| Compound | Symmetry | Method | Result |
|---|---|---|---|
| PaPu2F11 | No. 72 | r²SCAN+U | sizes of spin moments (with spin-orbit coupling, Pu) 4.12 μB; net spin moment (with spin-orbit coupling) 9.61 μB per formula unit |
| W3MoTe4Se4 | P3m1 | HSE06 | calculated least direct gap 0.58 eV; calculated band gap with spin-orbit coupling 0.32 eV; calculated least direct gap with spin-orbit coupling 0.32 eV |
| HfTi2AlN | P4/mmm | r2SCAN | mean interband ε2 from 800 to 2500 nm 30 |
| Sr7Y6SF30 | No. 148 | r2SCAN | mean Bader charge (Sr) 1.74 e; mean Bader charge (Y) 2.37 e; mean Bader charge (S) -1.33 e; mean Bader charge (F) -0.84 e |